Simulation summary

## BeO (space group P63mc), (0001) I1 intrinsic stacking fault, εzz = −3% (z ∥ plane normal), enthalpy at the corresponding fixed σzz, repeat distance 49 Å
r2SCAN results
remark: not checked against measurements
calculated BGN: 0.035 eV
valence-band offset relative to the perfect crystal (positive when the edge is higher): 0.011 eV
conduction-band-edge shift with respect to the defect-free crystal, ΔE_CBM: -0.024 eV

## GaAs (space group P63mc), I2 stacking fault on (0001), with a periodicity of 53 Å
TASK on r²SCAN geometries results
remark: not checked against measurements; a shift away from the gap comes only from the repetition
calculated BGN: 0.000 eV
valence-band offset relative to the perfect crystal (positive when the edge is higher): -0.008 eV
conduction-band-edge shift with respect to the defect-free crystal, ΔE_CBM: -0.007 eV

## CdS (space group F-43m), intrinsic stacking fault (ISF) on (111), with a periodicity of 47 Å
r2SCAN results
remark: not checked against measurements; a shift away from the gap comes only from the repetition
calculated BGN: -0.003 eV
valence-band offset relative to the perfect crystal (positive when the edge is higher): 0.006 eV
conduction-band-edge shift with respect to the defect-free crystal, ΔE_CBM: 0.010 eV

## ZnS (space group F-43m), coherent twin interface on the (111) plane, rotation twin, repeat distance 34 Å along the normal
TASK on r²SCAN geometries results
remark: not checked against measurements; a shift away from the gap comes only from the repetition
calculated BGN: -0.008 eV
valence-band offset relative to the perfect crystal (positive when the edge is higher): 0.002 eV
conduction-band-edge shift with respect to the defect-free crystal, ΔE_CBM: 0.010 eV

## BP (space group F-43m), twin lamella with a thickness of 3d (d = interplanar spacing) on (111), both boundaries taken together, periodic images 55 Å apart
TASK on r²SCAN geometries results
remark: not checked against measurements; a shift away from the gap comes only from the repetition
calculated BGN: 0.003 eV
valence-band offset relative to the perfect crystal (positive when the edge is higher): 0.043 eV
conduction-band-edge shift with respect to the defect-free crystal, ΔE_CBM: 0.040 eV

## ZnO (space group P63mc), I2 stacking fault on (0001), repeated every 47 Å
HSE06 on r²SCAN geometries results
remark: may be wrong, to judge by measurements
calculated BGN: 0.064 eV
valence-band offset relative to the perfect crystal (positive when the edge is higher): 0.035 eV
conduction-band-edge shift with respect to the defect-free crystal, ΔE_CBM: -0.028 eV

## SiC (space group P63mc), prism-plane stacking fault with (11-20) fault plane, 1/2[1-101] shift, periodic faults 31 Å apart
r2SCAN results
remark: not checked against measurements
calculated BGN: 0.098 eV
valence-band offset relative to the perfect crystal (positive when the edge is higher): 0.082 eV
conduction-band-edge shift with respect to the defect-free crystal, ΔE_CBM: -0.016 eV

## InAs (space group F-43m), (110) antiphase boundary, one fault every 30 Å, translated parallel to the plane from the ideal position, stretched 2% along both in-plane axes
r2SCAN results
remark: not checked against measurements; a shift away from the gap comes only from the repetition; the bands overlap
calculated BGN: 0.144 eV
valence-band offset relative to the perfect crystal (positive when the edge is higher): 0.364 eV
conduction-band-edge shift with respect to the defect-free crystal, ΔE_CBM: 0.220 eV

## CdSe (space group P63mc), (10-10) inversion domain boundary with the IDB* structure, laterally translated relative to the ideal structure, repeat distance of 30 Å
HSE06 on r²SCAN geometries results
remark: not checked against measurements; a shift away from the gap comes only from the repetition
calculated BGN: -0.017 eV
valence-band offset relative to the perfect crystal (positive when the edge is higher): 0.001 eV
conduction-band-edge shift with respect to the defect-free crystal, ΔE_CBM: 0.018 eV

## Ge (space group P63/mmc), (0001) I3 (T2) stacking fault, with a periodicity of 53 Å
TASK on r²SCAN geometries results
remark: not checked against measurements; a shift away from the gap comes only from the repetition
calculated BGN: -0.027 eV
valence-band offset relative to the perfect crystal (positive when the edge is higher): -0.019 eV
conduction-band-edge shift with respect to the defect-free crystal, ΔE_CBM: 0.009 eV

## BAs (space group F-43m), four-layer hexagonal inclusion on (111), both boundaries taken together, periodic images 53 Å apart
HSE06 on r²SCAN geometries results
remark: not checked against measurements; a shift away from the gap comes only from the repetition
calculated BGN: 0.072 eV
valence-band offset relative to the perfect crystal (positive when the edge is higher): 0.108 eV
conduction-band-edge shift with respect to the defect-free crystal, ΔE_CBM: 0.036 eV

## BN (space group P63mc), prism-plane stacking fault with (11-20) fault plane, 1/2[1-101] shift, periodic faults 31 Å apart
r2SCAN results
remark: not checked against measurements
calculated BGN: 0.342 eV
valence-band offset relative to the perfect crystal (positive when the edge is higher): 0.043 eV
conduction-band-edge shift with respect to the defect-free crystal, ΔE_CBM: -0.300 eV

## InSb (space group F-43m), coherent twin interface on the (111) plane, rotation twin, +3% strain along the plane normal (tension positive), mechanical work at that constant stress taken into account, period 35 Å
TASK on r²SCAN geometries results
remark: not checked against measurements; a shift away from the gap comes only from the repetition
calculated BGN: -0.007 eV
valence-band offset relative to the perfect crystal (positive when the edge is higher): 0.003 eV
conduction-band-edge shift with respect to the defect-free crystal, ΔE_CBM: 0.010 eV

## AlN (space group P63mc), inversion domain boundary of the type IDB* on (10-10), repeated every 30 Å
TASK on r²SCAN geometries results
remark: not checked against measurements
calculated BGN: 0.085 eV
valence-band offset relative to the perfect crystal (positive when the edge is higher): 0.075 eV
conduction-band-edge shift with respect to the defect-free crystal, ΔE_CBM: -0.010 eV

## Si (space group Fd-3m), intrinsic stacking fault on (111), repeated every 44 Å
HSE06 on r²SCAN geometries results
remark: a shift away from the gap comes only from the repetition
calculated BGN: 0.040 eV
valence-band offset relative to the perfect crystal (positive when the edge is higher): 0.069 eV
conduction-band-edge shift with respect to the defect-free crystal, ΔE_CBM: 0.028 eV

## AlAs (space group F-43m), antiphase boundary on (110), after sliding sideways from the ideal structure, under 2% compressive biaxial strain in the plane, repeated every 30 Å
r2SCAN results
remark: not checked against measurements
calculated BGN: 0.353 eV
valence-band offset relative to the perfect crystal (positive when the edge is higher): 0.292 eV
conduction-band-edge shift with respect to the defect-free crystal, ΔE_CBM: -0.062 eV

## ZnSe (space group F-43m), (110) antiphase boundary, laterally translated relative to the ideal structure, repeat distance of 30 Å
TASK on r²SCAN geometries results
remark: not checked against measurements
calculated BGN: 1.686 eV
valence-band offset relative to the perfect crystal (positive when the edge is higher): 0.828 eV
conduction-band-edge shift with respect to the defect-free crystal, ΔE_CBM: -0.858 eV

## GaP (space group F-43m), four-layer hexagonal inclusion on (111), both boundaries taken together, periodic images 50 Å apart
r2SCAN results
remark: not checked against measurements
calculated BGN: 0.053 eV
valence-band offset relative to the perfect crystal (positive when the edge is higher): 0.047 eV
conduction-band-edge shift with respect to the defect-free crystal, ΔE_CBM: -0.006 eV

## AlSb (space group F-43m), coherent twin interface on the (111) plane, ortho-twin, ε∥ = −2% (biaxial), boundary spacing 36 Å
HSE06 on r²SCAN geometries results
remark: not checked against measurements; a shift away from the gap comes only from the repetition
calculated BGN: -0.025 eV
valence-band offset relative to the perfect crystal (positive when the edge is higher): 0.013 eV
conduction-band-edge shift with respect to the defect-free crystal, ΔE_CBM: 0.038 eV

## GaN (space group P63mc), I2 stacking fault on (0001), εzz = −3% (z ∥ plane normal), enthalpy at the corresponding fixed σzz, repeat distance 50 Å
TASK on r²SCAN geometries results
remark: not checked against measurements
calculated BGN: 0.095 eV
valence-band offset relative to the perfect crystal (positive when the edge is higher): 0.023 eV
conduction-band-edge shift with respect to the defect-free crystal, ΔE_CBM: -0.072 eV

## InN (space group P63mc), (0001) I1 intrinsic stacking fault, biaxially stretched by 2% in the plane, recurring with a period of 48 Å
r2SCAN results
remark: not checked against measurements
calculated BGN: 0.081 eV
valence-band offset relative to the perfect crystal (positive when the edge is higher): 0.078 eV
conduction-band-edge shift with respect to the defect-free crystal, ΔE_CBM: -0.003 eV

## BeSe (space group F-43m), extrinsic stacking fault (ESF) on (111), with a periodicity of 48 Å
HSE06 on r²SCAN geometries results
remark: a shift away from the gap comes only from the repetition
calculated BGN: -0.027 eV
valence-band offset relative to the perfect crystal (positive when the edge is higher): 0.016 eV
conduction-band-edge shift with respect to the defect-free crystal, ΔE_CBM: 0.043 eV

## ZnTe (space group F-43m), (110) antiphase boundary, laterally displaced from the ideal geometry, in-plane biaxial strain ε = −2%, periodic faults 31 Å apart
HSE06 on r²SCAN geometries results
remark: not checked against measurements
calculated BGN: 1.128 eV
valence-band offset relative to the perfect crystal (positive when the edge is higher): 0.410 eV
conduction-band-edge shift with respect to the defect-free crystal, ΔE_CBM: -0.718 eV
calculated band gap of the perfect crystal: 2.254 eV

## GaSb (space group F-43m), extrinsic stacking fault (ESF) on (111), with a periodicity of 57 Å
HSE06 on r²SCAN geometries results
remark: a shift away from the gap comes only from the repetition
calculated BGN: 0.000 eV
valence-band offset relative to the perfect crystal (positive when the edge is higher): 0.012 eV
conduction-band-edge shift with respect to the defect-free crystal, ΔE_CBM: 0.012 eV

## InP (space group F-43m), coherent twin boundary on (111), a rotation twin, under 3% compressive strain along the plane's normal, counting the work against that constant stress, repeated every 36 Å
HSE06 on r²SCAN geometries results
remark: not checked against measurements; a shift away from the gap comes only from the repetition
calculated BGN: -0.018 eV
valence-band offset relative to the perfect crystal (positive when the edge is higher): -0.006 eV
conduction-band-edge shift with respect to the defect-free crystal, ΔE_CBM: 0.012 eV

## CdTe (space group F-43m), (110) antiphase boundary, laterally shifted from the ideal geometry, 3% out-of-plane compression, constant-stress work term included, 30 Å between periodic faults
HSE06 on r²SCAN geometries results
remark: not checked against measurements
calculated BGN: 0.586 eV
valence-band offset relative to the perfect crystal (positive when the edge is higher): 0.464 eV
conduction-band-edge shift with respect to the defect-free crystal, ΔE_CBM: -0.123 eV
calculated band gap of the perfect crystal: 1.499 eV

## C (space group Fd-3m), inclusion of four hexagonally stacked layers on (111), both faces together, repeated every 51 Å
TASK on r²SCAN geometries results
remark: not checked against measurements; a shift away from the gap comes only from the repetition
calculated BGN: 0.078 eV
valence-band offset relative to the perfect crystal (positive when the edge is higher): 0.118 eV
conduction-band-edge shift with respect to the defect-free crystal, ΔE_CBM: 0.040 eV

## BeTe (space group F-43m), (110) antiphase domain boundary with a lateral shift, laterally translated relative to the ideal structure, repeat distance of 30 Å
TASK on r²SCAN geometries results
remark: not checked against measurements
calculated BGN: 0.128 eV
valence-band offset relative to the perfect crystal (positive when the edge is higher): 0.082 eV
conduction-band-edge shift with respect to the defect-free crystal, ΔE_CBM: -0.046 eV

## AlP (space group F-43m), intrinsic stacking fault (ISF) on (111), with a periodicity of 44 Å
HSE06 on r²SCAN geometries results
remark: a shift away from the gap comes only from the repetition
calculated BGN: -0.012 eV
valence-band offset relative to the perfect crystal (positive when the edge is higher): 0.028 eV
conduction-band-edge shift with respect to the defect-free crystal, ΔE_CBM: 0.040 eV